DFT results

Within GFN1-xTB (tight binding), Ga4InN5 (space group R3m, No. 160) ((0001) biaxial strain, ε = +1.5%) is found to have a volume per atom of 14.0 Å³ per atom.
Within vdW-DF-cx, NaAgH2O2 (space group Pma2) is found to have a conduction-band effective mass of 0.64 m_e.